Calculated properties

Formula	Case	Method	Remark	ETS relative to the separated reactants [eV]	Transition-state energy relative to the adsorbed state [eV]
amorphous Al2O3 with 7.2 OH per nm²	reaction Mo(CO)6 → Mo(CO)5* + CO at a full inhibitor layer of acetylacetone (enol) (bound by Hacac + OH* → C5H7O2* + H2O; 3.6 per nm²), 1.11 nm² cell	HSE06-D3(BJ)//r2SCAN+rVV10	not checked against measurements; a surface atom is drawn up, over an unknown barrier; an unconfirmed saddle; one patch of a glass that a learned potential made; the slab has a lower form	1.58	2.08